Computed values

crystal; space group; system; theory; remark; result
ordered Cs0.5Na0.5I; P4/nmm, #129; -; PBEsol; -; cell volume per atom 46.3 Å³/atom
Ga2AsPSe6Te2; P1, #1; -; PBEsol; -; cell volume per atom 26.9 Å³/atom
La2Ni2GaAs; P-6m2, #187; -; SevenNet-l3i5 (machine-learned potential); -; "G_VRH 21.60 GPa; VRH Young's modulus 59.66 GPa; C11 128.1 GPa; C12 97.08 GPa; C13 64.02 GPa; C33 86.28 GPa"
C54 titanium digermanide; Fddd, #70; -1.5% uniaxial strain along [001]; PBEsol+DMFT; -; "largest long-lived d-shell local moment in the paramagnetic state 0.080 Bohr magnetons; maximum instantaneous local moment of a d shell 1.636 Bohr magnetons; QP mass enhancement 1.111"
AlB2-type ScZn2; -; -1% biaxial strain in the (0001) plane; HSE06; -; lowest Γ-point phonon frequency excluding acoustic modes (imaginary reported as negative) 115.3 cm-1
ordered ScZn2Al0.5Ga1.5; C222, #21; on the lattice of Y2Zn4AlGa3; PBEsol; without LO-TO splitting; highest-frequency Γ mode without LO–TO splitting 301 cm-1
Mg2ZnAl; P63/mmc, #194; -; PET-OMat-S (machine-learned potential); -; lowest Γ-point phonon frequency excluding acoustic modes (imaginary reported as negative) 50.87 cm-1
ordered MgInI1.5Br0.5Cl; Fmmm, #69; -; BEEF-vdW; doubtful: the cell and its end members may not have kept one structure; E_mix (ref. MgInBr2Cl and MgInI2Cl, both P4/mmm) 5.456 meV atom⁻¹